tetragonal As2 Ni2 Y1 (P4/nmm) by DFT (r2SCAN) => ε″ (interband, 3 eV) 11, ε″ (interband, 5 eV) 8.6
hexagonal C2 Hf4 Sb1 Te1 (P-6m2) by DFT (r2SCAN) => ε″ (interband, 3 eV) 10, ε″ (interband, 5 eV) 11
orthorhombic Mg2 Rh1 (Pnma) by DFT (r2SCAN) => ε″ (interband, 3 eV) 9.8, ε″ (interband, 5 eV) 4.1
Pt2RhSi (C2/m) by DFT (r2SCAN) => ε″ (interband, 0.5 eV) 44, ε″ (interband, 0.75 eV) 44, ε″ (interband, 1 eV) 41, ε″ (interband, 1.25 eV) 38, ε″ (interband, 1.5 eV) 35, ε″ (interband, 2 eV) 28
tetragonal Al2 Ni2 Sc1 (P4/nmm) by DFT (r2SCAN) => ε″ (interband, 0.5 eV) 100, ε″ (interband, 0.75 eV) 68, ε″ (interband, 1 eV) 38, ε″ (interband, 1.25 eV) 20, ε″ (interband, 1.5 eV) 15, ε″ (interband, 2 eV) 13
orthorhombic La3 Rh4 Si4 (Immm) by DFT (r2SCAN) => ε″ (interband, 0.5 eV) 61, ε″ (interband, 0.75 eV) 53, ε″ (interband, 1 eV) 47, ε″ (interband, 1.25 eV) 26, ε″ (interband, 1.5 eV) 20, ε″ (interband, 2 eV) 12
NbPt9Cu2 (P4/mmm) by DFT (r2SCAN) => ε″ (interband, 0.5 eV) 100, ε″ (interband, 0.75 eV) 70, ε″ (interband, 1 eV) 52, ε″ (interband, 1.25 eV) 41, ε″ (interband, 1.5 eV) 43, ε″ (interband, 2 eV) 37
hexagonal Sr1 Zn2 (P6_3/mmc) by DFT (r2SCAN) => ε″ (interband, 0.5 eV) 64, ε″ (interband, 0.75 eV) 48, ε″ (interband, 1 eV) 37, ε″ (interband, 1.25 eV) 35, ε″ (interband, 1.5 eV) 22, ε″ (interband, 2 eV) 22
tetragonal Au1 Ga1 Ti2 (P4/mmm) by DFT (r2SCAN) => ε″ (interband, 3 eV) 13, ε″ (interband, 5 eV) 11
orthorhombic Mo1 Ni1 Pt1 (Imm2) by DFT (r2SCAN) => ε″ (interband, 3 eV) 30, ε″ (interband, 5 eV) 8.7
monoclinic Mg8 Ni1 Zn2 (C2/m) by DFT (r2SCAN) => ε″ (interband, 3 eV) 7.1, ε″ (interband, 5 eV) 1.5
Sc4InSnN (Cmcm) by DFT (r2SCAN) => ε″ (interband, 0.5 eV) 13, ε″ (interband, 0.75 eV) 28, ε″ (interband, 1 eV) 27, ε″ (interband, 1.25 eV) 27, ε″ (interband, 1.5 eV) 28, ε″ (interband, 2 eV) 14
tetragonal Ir1 Mg1 Rh1 Ta1 (I-4m2) by DFT (r2SCAN) => ε″ (interband, 3 eV) 17, ε″ (interband, 5 eV) 12
orthorhombic Si6 Sr5 (Cmmm) by DFT (r2SCAN) => ε″ (interband, 3 eV) 12, ε″ (interband, 5 eV) 7.8
cubic Al1 Cu1 Pd2 (Fm-3m) by DFT (r2SCAN) => ε″ (interband, 0.5 eV) 38, ε″ (interband, 0.75 eV) 21, ε″ (interband, 1 eV) 10, ε″ (interband, 1.25 eV) 5.9, ε″ (interband, 1.5 eV) 6.3, ε″ (interband, 2 eV) 10
cubic Ga3 Ir1 Sc1 (Pm-3m) by DFT (r2SCAN) => ε″ (interband, 3 eV) 14, ε″ (interband, 5 eV) 12
trigonal As2 Ni2 Pa1 Th1 (P-3m1) by DFT (r2SCAN) => ε″ (interband, 0.5 eV) 35, ε″ (interband, 0.75 eV) 17, ε″ (interband, 1 eV) 18, ε″ (interband, 1.25 eV) 20, ε″ (interband, 1.5 eV) 21, ε″ (interband, 2 eV) 18
K4IrH6 (Im-3m) by DFT (r2SCAN) => ε″ (interband, 0.5 eV) 6.2, ε″ (interband, 0.75 eV) 4.1, ε″ (interband, 1 eV) 1.6, ε″ (interband, 1.25 eV) 0.82, ε″ (interband, 1.5 eV) 0.55, ε″ (interband, 2 eV) 0.43
BiAlAsO6 (P-31c) by DFT (r2SCAN) => ε″ (interband, 3 eV) 2.8, ε″ (interband, 5 eV) 0.85
Y4AsSe3 (Cmmm) by DFT (r2SCAN) => ε″ (interband, 0.5 eV) 59, ε″ (interband, 0.75 eV) 16, ε″ (interband, 1 eV) 5.5, ε″ (interband, 1.25 eV) 2.8, ε″ (interband, 1.5 eV) 2.0, ε″ (interband, 2 eV) 1.4
orthorhombic Ag3 La2 (Fdd2) by DFT (r2SCAN) => ε″ (interband, 0.5 eV) 103, ε″ (interband, 0.75 eV) 56, ε″ (interband, 1 eV) 43, ε″ (interband, 1.25 eV) 36, ε″ (interband, 1.5 eV) 25, ε″ (interband, 2 eV) 14
hexagonal strontium digermanide (SrGe2) (P6_3mc) by DFT (r2SCAN) => ε″ (interband, 0.5 eV) 3.3, ε″ (interband, 0.75 eV) 3.0, ε″ (interband, 1 eV) 2.6, ε″ (interband, 1.25 eV) 3.9, ε″ (interband, 1.5 eV) 7.2, ε″ (interband, 2 eV) 14
cubic Cu1 Ga1 La1 Y1 (F-43m) by DFT (r2SCAN) => ε″ (interband, 3 eV) 14, ε″ (interband, 5 eV) 8.7
cubic Ni1 Rh2 Te4 (Fd-3m) by DFT (r2SCAN) => ε″ (interband, 3 eV) 13, ε″ (interband, 5 eV) 9.5